DFT results

Compound & Symmetry & Method & net magnetization [μB per atom] \\
\hline
Fe1 O6 Sr2 Ta1 & P2$_{1}$/c & r²SCAN+U & 0.00 \\
Ni1 O4 Rb1 Sn1 & C2/m & r2SCAN & 0.00 \\
Ti3C & P-3m1 & PBE & 0.00 \\
dittmarite-type KNiPO$_{4}$·H$_{2}$O & - & r²SCAN+rVV10 & 0.00 \\
Al1 Bi1 Ca1 O4 & I4mm & r2SCAN & 0.00 \\
Cd2 Sr1 & P6$_{3}$/mmc & r2SCAN & 0.00 \\
Cu2 O4 Tl1 V1 & P4$_{2}$/n & r2SCAN & 0.00 \\
Li2SrCu2N2 & I41/amd & r2SCAN & 0.00 \\
manganese(III) arsenate & I4$_{1}$md & r2SCAN & 0.66 \\
Ac1 Br6 K3 & R$\bar{3}$ & r²SCAN0 & 0.00 \\
manganese(IV) oxide & P$\bar{3}$1m & r²SCAN+U & 0.00 \\
F12 Mn3 Rb2 & C2/m & PBE & 0.65 \\
bismuth orthoborate & P6$_{3}$22 & HSE06+D3 & 0.00 \\
K2BaTa2O7 & I4mm & r2SCAN & 0.00 \\
Br4 Mo1 O1 & I4 & r²SCAN+rVV10 & 0.00 \\
Bi4 Pb2 Sb2 Te11 & R$\bar{3}$m & r2SCAN & 0.00 \\
Au4 Eu1 Ge2 & Cmmm & r2SCAN & 0.00 \\
Cl5 Re3 S2 & I$\bar{4}$ & PBE & 0.00 \\
Fe1 K1 O5 S1 & Cc & r2SCAN & 0.00 \\
dipotassium hexafluorozirconate & Fm$\bar{3}$m & HSE06 & 0.00 \\
Ba2 Ga5 K1 Si1 & P$\bar{6}$m2 & r2SCAN & 0.00 \\
chromium sesquioxide & R$\bar{3}$ & r²SCAN+U & 1.20 \\
Os2 P2 Rb1 & I4/mmm & r²SCAN+rVV10 & 0.00 \\
K2 La1 Nb1 O5 & P4/nmm & r2SCAN & 0.00 \\
Cl4 Hg1 N2 Ti2 & P2$_{1}$/c & r2SCAN & 0.00 \\
Ba1 Ni4 O8 & P$\bar{3}$m1 & r²SCAN+U & 0.00 \\
Ag2Se & P212121 & r2SCAN & 0.00 \\
F6 Mg2 Sn1 & C2 & HSE06 & 0.00 \\
tungsten(III) fluoride & Pm$\bar{3}$m & HSE06 & 0.00 \\
Ca1 F6 K1 La1 & P$\bar{6}$ & r2SCAN & 0.00 \\
silicon(IV) sulfide & P4$_{1}$2$_{1}$2 & HSE06+D3 & 0.00 \\
Cr1 Fe3 O6 & R3 & r2SCAN & 0.20 \\